First-principles data

formula & space group & theory & remark & Au4Ag2Cd3–Au4Ag2Sn3 mixing energy (C2/m endmembers as reference) [meV per atom] \\
\hline
monoclinic Au4Ag2Cd2Sn & No. 12 & LDA & doubtful: it includes the strain energy of another functional's geometry & 7.282 \\